non-crystalline InGaZnO<sub>4</sub>, O atom (of a hydroxyl; neighbours In at 2.12 Å (which has 6 O), In at 2.13 Å (6 O); H at 0.963 Å; 0.96 Å from the defect) at interstitial H (charge +1; as a hydroxyl; nearest metals In at 2.6 Å, In at 2.7 Å, Ga at 3.0 Å, Ga at 3.0 Å and Zn at 3.4 Å); r2SCAN with half a core hole (remark: such values missed their lab check; a learned potential made the glass); shift in the O K-edge absorption threshold with respect to the same atom without the defect: 1.88 eV; O K-edge absorption centroid shift relative to the same atom without the defect: 1.47 eV